DFT results

* monoclinic HfO2(010) between Pt(111) electrodes, Pt atom (bonded to 1 C at 1.98 Å, 6 Pt at 2.70 to 3.08 Å and 1 Hf at 3.06 Å; bonded to the added C; 0.3 Å outside the electrode's outer plane) at C on O's site (1.3 Å outside the electrode's outer plane) in a stack: LAK ΔSCF on r2SCAN geometries (remark: atoms' shifts narrowly missed their lab check; one small model of the interface; atoms move off their sites) Pt 4f binding energy shift with respect to the same atom without the defect 0.39 eV